Simulation summary

Crystal & Case & Method & net spin within the atom's Voronoi cell [electrons] \\
\hline
monoclinic hafnium(IV) oxide & C$_{\mathrm{O}}$–Sc$_{\mathrm{Hf}}$ complex, charge +2, spin 1/2, on the O site with 3 Hf at a mean 2.08 Å, about C1 symmetry, nucleus: Sc with 6 O at 2.04 to 2.24 Å and 1 C at 2.65 Å, part of the defect, 2.65 Å from the atom with the most spin & PBEsol on HSE06 geometries & 0.006 \\